cyclo[C(CH)CCCHCH] on Si-terminated PtSi(011) (axes b < a < c) was studied in r2SCAN+rVV10//rev-vdW-DF2 (remark: the same calculation in rev-vdW-DF2 missed its lab check), where its formation energy relative to CH4(g) and H2(g) equals 8.66 eV.
Within r2SCAN+rVV10//rev-vdW-DF2, CH3C(C)CHC(C)CH2 adsorbed on the Ru(10-15) surface (remark: the same calculation in rev-vdW-DF2 missed its lab check) is found to have a formation energy relative to CH4(g) and H2(g) of 4.89 eV.
Within RPBE//rev-vdW-DF2, Cp adsorbed on Si-terminated IrSi(011) (axes b < a < c) (remark: the same calculation in rev-vdW-DF2 missed its lab check) is found to have a formation energy relative to CH4(g) and H2(g) of 6.39 eV.
Cp adsorbed on Al/Ni-terminated NiAl(110) was studied in optB88-vdW//rev-vdW-DF2 (remark: the same calculation in rev-vdW-DF2 missed its lab check), where its formation energy relative to CH4(g) and H2(g) equals 5.48 eV.
Within DD-PBE0, the +2 charge state of the peroxide created when holes self-trap in amorphous InGaZnO4 with its density lowered to 5.53 g/cm³ (on atoms within a few Å of an O site at the top of the valence band, originally bonded to Zn at 1.92 Å, Zn at 1.93 Å, Zn at 2.03 Å, In at 2.13 Å, Fermi level at the conduction band minimum, against the perfect film) (remark: a learned potential made the glass; not checked against measurements, and a related check on crystals missed; one site in one model) is found to have a defect formation energy E^f[X^q] for q = +2 of 4.73 eV.
Mo((CH3)3CN) adsorbed on Si-terminated hexagonal MoSi2(10-11) was studied in r2SCAN+rVV10//rev-vdW-DF2 (remark: the same calculation in rev-vdW-DF2 missed its lab check), where its formation energy ΔEf with respect to solid molybdenum and gaseous CH4, NH3 and H2 equals 2.34 eV.
Within HSE06 (relaxed in HSE06), O_i in a-In-Ga-O (In:Ga = 3:1) (site that forms a peroxide in charge state 0, with O–In bond lengths of 2.12 and 2.24 Å for one O and 2.20 and 2.28 Å for the other, EF at the CBM, referenced to ½O2) (remark: a learned potential made the glass; not checked against measurements, and a related check on crystals missed; one site in one model) is found to have a defect formation energy E^f[X^q] for q = 0 of 0.96 eV, a defect formation energy E^f[X^q] for q = -1 of 0.86 eV and a defect formation energy E^f[X^q] for q = -2 of -0.04 eV.
Within rev-vdW-DF2, SiHN(CH3)2 adsorbed on Si-terminated MnP-type RhSi(011) (axes b < a < c) (remark: this method missed its lab check) is found to have a ΔEf [CH4(g)/NH3(g)/SiH4(g)/H2(g) reference] of -0.40 eV.